Simulation summary

Compound & Symmetry & Case & Functional & Zero-frequency IPA refractive index n(0) including spin–orbit interaction & Long-wavelength birefringence in the independent-particle approximation with spin-orbit coupling \\
\hline
Zn$_4$Sn$_2$SeS$_3$Cl$_8$ & P2/c & gap: HSE06, wavelength: 589, thickness: 500 & r2SCAN with spin-orbit coupling, by independent particles and with the shift to HSE06's gap, at long wavelengths & 2.02 & 0.027 \\
InS & P6$_3$/mmc & gap: HSE06, wavelength: 589, thickness: 500 & r2SCAN with spin-orbit coupling, by independent particles and with the shift to HSE06's gap, at long wavelengths & 2.57 & 0.127 \\
Rb2Te2 & Pbam & gap: HSE06, wavelength: 589, thickness: 500 & r2SCAN with spin-orbit coupling, by independent particles and with the shift to HSE06's gap, at long wavelengths & 2.30 & 0.556 \\